Calculated properties

crystal & space group & system & theory & electronic density of states near the Fermi level (within about 0.4 eV) [states/eV per atom] \\
\hline
CuTiB & Cmcm, no. 63 & gallium incorporated on the boron sublattice, substituted fraction x = 1/10 & r²SCAN+D3(BJ)-ATM & 0.314 \\